| Compound | Case | Theory | Remark | Result |
|---|---|---|---|---|
| orthorhombic (Pca2_1) HfO$_2$(001) ferroelectric capacitor with Ti-terminated TiN(111) electrodes at zero bias | 8 cation planes thick, rock-salt TiN strained to fit the film, abrupt single-domain model, polarization counted from cubic fluorite, with 1/2 O removed and 1/2 F added for each outermost cation at its top interface, polarized toward the top interface, at the interface that the polarization points toward | r2SCAN+rVV10 | not checked against measurements | areal density of contacts from the film's O to the electrode's Ti 10.2 per nm²; shortest length of contacts from the film's O to the electrode's Ti 2.09 Å; mean length of contacts from the film's O to the electrode's Ti 2.17 Å; areal density of contacts from the film's F to the electrode's Ti 3.8 per nm²; shortest length of contacts from the film's F to the electrode's Ti 2.12 Å; mean length of contacts from the film's F to the electrode's Ti 2.14 Å |
| orthorhombic (Pca2_1) Hf$_{0.5}$Zr$_{0.5}$O$_2$(001) ferroelectric capacitor with Ti-terminated TiN(111) electrodes at zero bias | 8 cation planes thick, ordered alloy, rock-salt TiN strained to fit the film, abrupt single-domain model, polarization counted from cubic fluorite, with V in place of all the outermost cations and 1/2 O added for each outermost cation at its top interface, polarized toward the top interface, at the interface that the polarization points toward | r2SCAN+rVV10 | not checked against measurements; the film reconstructed here | areal density of contacts from the film's O to the electrode's Ti 34.1 per nm²; shortest length of contacts from the film's O to the electrode's Ti 2.01 Å; mean length of contacts from the film's O to the electrode's Ti 2.11 Å; areal density of contacts from the film's V to the electrode's Ti 21.5 per nm²; shortest length of contacts from the film's V to the electrode's Ti 2.63 Å; mean length of contacts from the film's V to the electrode's Ti 3.01 Å |